DFT results

Crystal; Space group; Case; Method; Remark; Result
RhAl; Pm-3m, #221; Au diffusion via vacancies, substitutional on the Al site, paired with V_Al; RPBE on r²SCAN geometries; the same calculation in r2SCAN missed its lab check; diffusion activation energy at constant vacancy concentration 2.44 eV
BaSnO3; Pm-3m, #221; cubic perovskite structure, stretched along [100] with the remaining stresses relaxed to zero; r²SCAN; -; lowest phonon frequency at 5% tensile strain (small-supercell wavevectors, translational modes excluded, negative if imaginary) -0.26 THz
amorphous Ga-Zn oxide (Ga:Zn = 1:2); -; "H atom (neighbours Ga at 1.62 Å (which has 3 O), Zn at 1.82 Å (3 O); nearest O at 2.81 and 2.84 Å) at an O vacancy holding one H (charge 0; as H on metal; the missing O was bonded to 1 Ga and 3 Zn; nearest metals Ga at 1.7 Å, Zn at 2.0 Å, Zn at 2.8 Å, Zn at 3.1 Å and Ga at 3.5 Å)"; r²SCAN; "a learned potential made the glass; the structure isn't a minimum in HSE06; it may ionize in a larger cell; this form is never the stable one in HSE06"; s-orbital spin population in the atom's PAW sphere 0.001 electrons
SiH3SiHSiH3 adsorbed on Si-terminated C54-TiSi2(111) precovered with 3.9 (Cp) per nm²; -; 1.82 nm² cell; RPBE//rev-vdW-DF2; "the same calculation in rev-vdW-DF2 missed its lab check on clean surfaces; the layer rearranges into a higher form than its reference, and a lower one may exist; the layer has a lower arrangement that the search missed; the clean surface's cell may differ in width"; E_ads − E_ads(clean surface), positive if weaker 2.13 eV